DFT results

Within r²SCAN+rVV10, a short-circuited W(110)/ZrO2(001)/W(110) capacitor with a polar Pca2_1 film (8 cation planes thick, bcc W strained to fit the film, abrupt single-domain model, polarization counted from cubic fluorite, with 1 O removed for each outermost cation at its top interface, polarized toward the top interface, at the interface that the polarization points away from) (remark: not checked against measurements) is found to have a number of contacts from film O to electrode W, normalized by interface area of 17.5 per nm², a d_min(O_film–W_electrode) of 2.04 Å, an average length of interfacial contacts between O atoms of the film and W atoms of the electrode of 2.17 Å, a number of contacts from film Zr to electrode W, normalized by interface area of 28.8 per nm², a d_min(Zr_film–W_electrode) of 2.95 Å and an average length of interfacial contacts between Zr atoms of the film and W atoms of the electrode of 3.42 Å. Within r²SCAN+rVV10, a short-circuited Ru(0001)/Hf0.5Zr0.5O2(111)/Ru(0001) capacitor with a polar Pca2_1 film (6 cation planes thick, ordered alloy, hcp Ru strained to fit the film, abrupt single-domain model, polarization counted from cubic fluorite, with W in place of the metal of the electrode's first plane at its top interface, polarized away from the top interface, at the interface that the polarization points away from) (remark: not checked against measurements) is found to have a number of contacts from film O to electrode W, normalized by interface area of 15.5 per nm², a d_min(O_film–W_electrode) of 2.02 Å, an average length of interfacial contacts between O atoms of the film and W atoms of the electrode of 2.15 Å, a number of contacts from film Zr to electrode W, normalized by interface area of 17.7 per nm², a d_min(Zr_film–W_electrode) of 2.97 Å and an average length of interfacial contacts between Zr atoms of the film and W atoms of the electrode of 3.44 Å.